| formula | symmetry | system | theory | energy of substitution [eV] |
|---|---|---|---|---|
| Ba$_{3}$In$_{2}$P$_{4}$ | C2/c, No. 15 | As$_\text{P}$ center (site 1 of 2), 1 in every 16 substituted | r2SCAN+D3(BJ) | -0.18 |